Simulation summary

DFT-PBEsol predicts that ZrSi2 [Cmcm] (C49 structure, axes c < a < b, in tension along [001], other stresses relaxed) (remark: past the first instability in r2SCAN) has a Cauchy stress at 10% tensile strain of 17.5 GPa, a Cauchy stress at 12.5% tensile strain of 20.0 GPa, a Cauchy stress at 15% tensile strain of 22.5 GPa, a Cauchy stress at 17.5% tensile strain of 24.7 GPa, a Cauchy stress at 20% tensile strain of 25.9 GPa and a Cauchy stress at 22.5% tensile strain of 25.2 GPa.